| crystal | symmetry | functional | modulus of elasticity in shear [GPa] | Young's modulus E [GPa] |
|---|---|---|---|---|
| Al3 Ta1 Zr4 | I4/mcm, No. 140 | r2SCAN | 59 | 152 |
| Al1 Ni2 Tb1 | P63/mmc, No. 194 | r2SCAN | 46 | 120 |